Computed values

Formula  Method  Remark  Result
gas-phase oxidative addition RhCp + CH3CH2I → Rh(C2H5)CpI  ωB97M-V//ωB97X-D3(BJ)  this method missed its lab check on transition metals' reaction enthalpies  reaction enthalpy at 298 K -240.9 kJ/mol; Gibbs energy of reaction at 100 °C and 1 bar -171.7 kJ/mol; Gibbs energy of reaction at 200 °C and 1 bar -152.6 kJ/mol; Gibbs energy of reaction at 300 °C and 1 bar -133.7 kJ/mol; Gibbs energy of reaction at 400 °C and 1 bar -114.9 kJ/mol
gas-phase reaction Rh(CH2CHCHCH2)Cp → Rh(CH2CHCHCH2) + Cp  rev-vdW-DF2//PBE0-D3(BJ)  not checked against measurements  reaction enthalpy at 298 K 436.5 kJ/mol